formula, case, theory, remark, (0/-1) charge transition level above the VBM of Al0.25Ga0.75N [eV], (-1/-2) charge transition level above the VBM of Al0.25Ga0.75N [eV]
an N dangling bond (backed by two Al and one Ga) with added F near the interface of SiO2 on the polar faces of Al0.25Ga0.75N, "1.0 Å into the Al0.25Ga0.75N from interface 2, the N face, (000-1), of Al0.25Ga0.75N against SiO2", r2SCAN, one site in one model; a lower structure may be missing; the passivant doesn't stay bonded at the defect; the defect moves or rebonds away from this site; the same calculation in HSE06 missed its lab check, 1.15, 1.78